Computed values

r2SCAN + one-dimensional multiphonon theory with HSE06 coupling gives a H–H defect pair (H_i–H_i) in m-HfO2 (net magnetization 0 μB (q = 0), 1 μB (q = -1)) (remark: one charge is never the lowest (negative U); one vibration describes it poorly; one charge would lose its carrier to a band; such values missed their lab check badly, and real capture can be far faster) an electron-capture cross section of the 0 charge state at room temperature, direct multiphonon process of 7e-24 cm².